Computed values

| crystal | symmetry | system | method | remark | result |
|---|---|---|---|---|---|
| IrIn3 | Cmcm | - | DFT (LDA) | - | electronic density of states near the Fermi level (within about 0.4 eV) 0.395 states/eV per atom |
| Hf2GaC | R-3m | neutral Hf vacancy, 28-atom cell, from the pure elements | DFT (LDA) | doubtful: it includes the strain energy of another functional's geometry | defect formation energy 5.59 eV |